Formula	Symmetry	Case	Functional	Vibrational energy ħω of S in the fixed host (lowest of three modes) [meV]	Vibrational energy ħω of S in the fixed host (middle of three modes) [meV]	Vibrational energy ħω of S in the fixed host (highest of three modes) [meV]
titanium disilicide (TiSi2)	Cmcm	sulfur interstitial defect (S_i), most stable site, S next to 3 Si and 2 Ti	r2SCAN meta-GGA	31	52	66